Computed values

## Co at the (21-31) twin boundary in hcp Ru, one solute atom per 0.93 nm²
DFT-r2SCAN results
remark: only its sign was checked against measurements; the host has moments that may be an artifact
change in Griffith work of interfacial separation per solute atom (Rice-Wang, negative if embrittling), solute at the energetically preferred site on either fracture surface: -0.46 eV
change in work of separation per area, solute in the most favourable surface site on either side of the fracture: -0.08 J m-2

## C at the coincidence heterointerface of Rh(111) on Si-terminated 3C-SiC(111), interfacial solute density of one atom per 0.75 nm², 4:3 surface cells in coincidence at 30°, SiC side strained by 0.7% and 0.7%
DFT-PBEsol results
remark: the same calculation in r2SCAN missed its lab check; an idealized interface, with no sites tried inside the SiC; the conductor would break within itself first; includes a transfer of charge that parted faces wouldn't have
Rice-Wang strengthening energy per solute atom (positive = strengthening, negative = embrittling), solute remaining on the SiC surface: -0.30 eV

## bismuth at the coincidence-lattice interface of copper (111) with the aluminum-terminated (0001) face of α-phase Al2O3, interfacial solute density of one atom per 0.72 nm², 13:4 surface cells in coincidence at 13.9°, Al2O3 side strained by -4.2% and -4.2%
DFT-r2SCAN results
remark: this method missed its lab check; an idealized interface, with no sites tried inside the Al2O3; the cell's two interfaces act on each other across the thin layer; the fracture surfaces are metastable
Rice-Wang change in work of separation per solute atom, solute on the Cu fracture surface (negative if embrittling): -2.02 eV
change in work of separation per unit area (solute on the Cu fracture surface): -0.45 J m-2

## Sn at the coincidence-site interface formed by Cu(111) and wurtzite-type AlN(0001) with Al termination, interfacial solute density of one atom per 0.72 nm², 13:9 surface cells in coincidence at 13.9°, AlN side strained by -2.2% and -2.2%
DFT-PBEsol results
remark: the same calculation in r2SCAN missed its lab check; an idealized interface, with no sites tried inside the AlN; the conductor would break within itself first; includes a transfer of charge that parted faces wouldn't have
Rice-Wang strengthening energy per solute atom (positive = strengthening, negative = embrittling), solute remaining on the AlN surface: -1.22 eV